Computed values

ordered GeSSe$_{0.5}$Te$_{0.5}$ [Pm, no. 6], under biaxial strain of +1.5% in the (100) plane, other dimensions fixed / r²SCAN+D3(BJ) (remark: doubtful) / energy relative to the unstrained cell 4.786 meV/atom
Ga2 Ge2 N1 Y2 [I4/mmm, no. 139] / DFT-LDA (remark: doubtful: it includes the strain energy of another functional's geometry) / energy of formation -0.7 eV/atom
Ag1 K5 O2 Pd1 [P4/mmm, no. 123], +1% uniaxial strain parallel to [001] / r2SCAN meta-GGA / computed smallest direct gap 0.277 eV
Co1 Fe1 Pd6 [P4/mmm, no. 123], (001) plane strained biaxially by -1.5% / DFT (PBEsol) / energy relative to the unstrained cell 4.237 meV/atom / mean in-plane stress, positive in tension -3.468 GPa
Au1 Cu1 Sb1 [F$\bar{4}$3m, no. 216] / PET-OMat-S (machine-learned potential) / volume 21 Å³/atom
Sn4S5Te3 [P3m1], -2% uniaxial strain along [1-100] / rev-vdW-DF2 / computed band gap 0.0 eV
Ag2 Mn2 Ni1 O6 [R3, no. 146] / DFT (PBEsol) / largest spin moment on one atom 2.678 μB
GaSbO4 [P2/c] / RS-DDH / computed smallest direct gap 3.694 eV / median energy of the optical transitions 11.80 eV